Compound & Symmetry & Case & Method & Remark & Defect formation enthalpy ΔHf [eV] \\
\hline
TaW₂Mo & Imm2 & neutral antisite tungsten on the molybdenum sublattice, 36-atom cell, from the pure elements & r2SCAN+SOC & doubtful: it includes the strain energy of another functional's geometry & 0.03 \\
Fr₂MoCl₆ & Fm3̄m & neutral vacancy on the chlorine sublattice, 36-atom cell, from the pure elements & PBEsol & - & 2.08 \\
SnSi4C5 & Cm & neutral C vacancy (site 3 of 5), 30-atom cell, from the pure elements & LAK & doubtful: it includes the strain energy of another functional's geometry & 2.20 \\
Ag₁₂Ga₃Sn & P4/mmm & neutral antisite silver on the gallium sublattice (site 1 of 2), 32-atom cell, from the pure elements & r2SCAN+SOC & doubtful: it includes the strain energy of another functional's geometry & -0.23 \\